- BaCu2TiTe3Se (space group P1): PET-OMat-S (machine-learned potential) (remark: without LO-TO splitting) top zone-centre optical mode 299 cm⁻¹
- MnOsAl (space group P4/nmm): r2SCAN minimum optical phonon frequency ω_min at the Γ point (imaginary modes negative) 129.5 cm⁻¹
- SrCaPt3Zn (space group R3m), +1.5% uniaxial strain along [1-100]: r2SCAN (remark: without LO-TO splitting) top zone-centre optical mode 217 cm⁻¹
- MgCd2HgTe4 (space group P-42m), at 1 GPa: HSE06 dilatation ΔV/V -2.392 %
- Al6 Rh1 Sr1 (space group P4/mmm): PBEsol incompressibility 80 GPa
- P4 S1 Se1 (space group P-1): rVV10 minimum optical phonon frequency ω_min at the Γ point (imaginary modes negative) 51.99 cm⁻¹
- Rb2TeF4Br2 (space group I4/mmm): SevenNet-l3i5 (machine-learned potential) (remark: without LO-TO splitting) top zone-centre optical mode 449 cm⁻¹
- Ga2 Lu1 N3 (space group Imm2), constrained to the LuAl2N3 lattice: HSE06 computed band gap 3.12 eV
- Cd1 O1 (space group R3m): vdW-DF2 computed band gap 0.00 eV; vs experimental value: Cd1 O1 (Fm-3m): optical gap = 2.5 eV
- InAlN2 (space group P3m1): PBEsol on HSE06 bands with spin–orbit coupling orientation-averaged electron mobility at 300 K 970.8 cm2/V·s, mobility of electrons within the basal plane at T = 300 K 946.3 cm2/V·s, μe along c at 300 K 1020 cm2/V·s, directionally averaged electron mobility in the plane of the applied strain at T = 300 K 983.0 cm2/V·s, mobility of electrons along the normal to the strained plane at T = 300 K 946.3 cm2/V·s, directionally averaged hole mobility at 300 K 37.08 cm2/V·s
- Hf1 O4 Sc1 Ti2 (space group P2/m): MS0 density of states within about 0.2 eV of the Fermi energy 0.555 states/eV per atom
- Ag1 Cs4 O2 Rb1 Te1 (space group P4/mmm): MACE-MPA-0 (machine-learned potential) formation energy from the elements -1.02 eV per atom